First-principles data

Within transition-state theory on rev-vdW-DF2//r²SCAN+rVV10, the reaction MoOCl4 → MoCl4* + O* at a full inhibitor layer of butanethiol (bound by BuSH → C4H9S* + ½ H2; 5.9 per nm²) on Mo (110), bare (1.54 nm² supercell, gas pressure 10 Pa) (remark: not checked against measurements; each molecule is taken to wait as the bound ion; from a constrained structure, not a true saddle; the adsorbed precursor is ionized, so this holds only at about one per cell; the inhibitors move aside, over an unknown barrier; the product can fall back, so it assumes a further step that takes 1 s; the top may be a constrained point on the way into the layer; with estimated vibrations) is found to have a log10 of the net rate per site in s⁻¹, ignoring competing reactions (250 °C) of -1.9, a log10 of the net rate per site in s⁻¹, ignoring competing reactions (400 °C) of -2.6 and a log10 of the net rate per site in s⁻¹, ignoring competing reactions (550 °C) of -4.5.
Within transition-state theory on ωB97M-V//r²SCAN+rVV10, the reaction Mo(CO)6 → Mo(CO)5* + CO on amorphous SiO$_2$ surface with a Si-CH$_3$ density of 4.1 nm⁻² (1.45 nm² supercell, gas pressure 10 Pa) (remark: r2SCAN+rVV10 missed its lab check on sticking probabilities; may include the release of crowding strain; one patch of a glass that a learned potential made; the slab may have a lower form) is found to have a log10 of the net rate per site in s⁻¹, ignoring competing reactions (150 °C) of -7.7, a log10 of the net rate per site in s⁻¹, ignoring competing reactions (250 °C) of -6.1, a log10 of the net rate per site in s⁻¹, ignoring competing reactions (350 °C) of -4.9 and a log10 of the net rate per site in s⁻¹, ignoring competing reactions (450 °C) of -4.1.
The reaction HfCl4 → HfCl3* + Cl* at a full inhibitor layer of butanoic acid (bound by nPrCOOH → C4H7O* + O* + ½ H2; 4.0 per nm²) on W (110), bare (1.48 nm² supercell, gas pressure 10 Pa) was studied in transition-state theory on r²SCAN+rVV10 (remark: not checked against measurements; a lower path may exist; from a constrained structure, not a true saddle; the inhibitors move aside, over an unknown barrier; the product can fall back, so it assumes a further step that takes 1 s; the top may be a constrained point on the way into the layer; with estimated vibrations), where its log10 of the net rate per site in s⁻¹, ignoring competing reactions (150 °C) equals -2.9, its log10 of the net rate per site in s⁻¹, ignoring competing reactions (250 °C) equals -3.9 and its log10 of the net rate per site in s⁻¹, ignoring competing reactions (350 °C) equals -5.5.
The reaction OH* + PhCOOH → C7H5O2* + H2O (PhCOOH = benzoic acid) on amorphous HfO$_2$ surface bearing 6.7 OH groups per nm² (1.19 nm² supercell, gas pressure 10 Pa) was studied in transition-state theory on optB88-vdW//r²SCAN+rVV10 (remark: r2SCAN+rVV10 missed its lab check on sticking probabilities; no saddle was found; one patch of a glass that a learned potential made; other bonds change too; the product can fall back, so it assumes a further step that takes 1 s; with estimated vibrations), where its log10 of the net rate per site in s⁻¹, ignoring competing reactions (150 °C) equals -1.5, its log10 of the net rate per site in s⁻¹, ignoring competing reactions (250 °C) equals -0.3, its log10 of the net rate per site in s⁻¹, ignoring competing reactions (350 °C) equals 1.4 and its log10 of the net rate per site in s⁻¹, ignoring competing reactions (450 °C) equals 1.4.
The reaction C5H7O2* + H2 → Hacac + H* at a full inhibitor layer of acetylacetone (enol) (bound by Hacac → C5H7O2* + ½ H2; 2.7 per nm²) on Cu (111), bare (1.48 nm² supercell, gas pressure 10 Pa) was studied in transition-state theory on r²SCAN+rVV10 (remark: this method missed its lab check on layers' densities and losses), where its log10 of the net rate per site in s⁻¹, ignoring competing reactions (150 °C) equals -3.1, its log10 of the net rate per site in s⁻¹, ignoring competing reactions (250 °C) equals -2.0, its log10 of the net rate per site in s⁻¹, ignoring competing reactions (350 °C) equals -1.3 and its log10 of the net rate per site in s⁻¹, ignoring competing reactions (450 °C) equals -0.7.
Within transition-state theory on r²SCAN+rVV10, the reaction N-H* + Hf(NMe2)4 → N-Hf(NMe2)3* + HNMe2 (Hf(NMe2)4 = tetrakis(dimethylamido)hafnium) at a full inhibitor layer of trichloro(propyl)silane (bound by Si(nPr)Cl3 + H* → SiC3H7Cl2* + HCl; 2.6 per nm²), less one molecule per cell, on amorphous Si3N4 with 4.3 NH2 and 4.3 NH per nm² (1.16 nm² cell, gas at 10 Pa) (remark: not checked against measurements; its edge-sharing tetrahedra may be unusually reactive; one patch of a glass that a learned potential made; the slab has a lower form; with estimated vibrations) is found to have a log10 of the net rate per site in s⁻¹, ignoring competing reactions (150 °C) of -14.0, a log10 of the net rate per site in s⁻¹, ignoring competing reactions (250 °C) of -12.6 and a log10 of the net rate per site in s⁻¹, ignoring competing reactions (350 °C) of -11.7.
Within transition-state theory on optB88-vdW//r²SCAN+rVV10, the reaction [C6H5N]H* + Ti(NMe2)4 → [C6H5N]Ti(NMe2)3* + HNMe2 (Ti(NMe2)4 = tetrakis(dimethylamido)titanium) at a full inhibitor layer of aniline (bound by aniline → C6H6N* + ½ H2; 1.9 per nm²) on Ru (0001), bare (1.57 nm² supercell, gas pressure 10 Pa) (remark: not checked against measurements; with estimated vibrations) is found to have a log10 of the net rate per site in s⁻¹, ignoring competing reactions (150 °C) of -0.2, a log10 of the net rate per site in s⁻¹, ignoring competing reactions (250 °C) of -1.5 and a log10 of the net rate per site in s⁻¹, ignoring competing reactions (350 °C) of -2.3.
Within transition-state theory on optB88-vdW//r²SCAN+rVV10, the reaction O-H* + MoO2Cl2 → O-MoO2Cl* + HCl at a full inhibitor layer of pyrrole (bound by pyrrole + OH* → C4H4N* + H2O; 2.7 per nm²), less one molecule per cell, on amorphous Al2O3 with 7.2 OH per nm² (1.11 nm² cell, gas at 10 Pa) (remark: not checked against measurements; no saddle was found; one patch of a glass that a learned potential made; the products lie above the transition state; the slab has a lower form; with estimated vibrations) is found to have a log10 of the net rate per site in s⁻¹, ignoring competing reactions (250 °C) of 3.9, a log10 of the net rate per site in s⁻¹, ignoring competing reactions (400 °C) of 3.6 and a log10 of the net rate per site in s⁻¹, ignoring competing reactions (550 °C) of 3.2.
Within transition-state theory on rev-vdW-DF2//r²SCAN+rVV10, the reaction O-H* + Ru(tmm)(CO)3 → O-Ru(CO)3(tmm·H)* (Ru(tmm)(CO)3 = tricarbonyl(trimethylenemethane)ruthenium) at a full inhibitor layer of acetylacetone (enol) (bound by Hacac + OH* → C5H7O2* + H2O; 2.0 per nm²) on amorphous TiO$_2$ surface bearing 4.1 OH groups per nm² (1.46 nm² supercell, gas pressure 10 Pa) (remark: not checked against measurements; from a constrained structure, not a true saddle; one patch of a glass that a learned potential made; the product can fall back, so it assumes a further step that takes 1 s; with estimated vibrations) is found to have a log10 of the net rate per site in s⁻¹, ignoring competing reactions (150 °C) of -14.4, a log10 of the net rate per site in s⁻¹, ignoring competing reactions (250 °C) of -14.4 and a log10 of the net rate per site in s⁻¹, ignoring competing reactions (350 °C) of -14.3.